r²SCAN gives the (11-20) surface of MgCN2 [R-3m] (ending in MgCN2 over MgCN2, from the bulk band edges) an IP of 5.54 eV.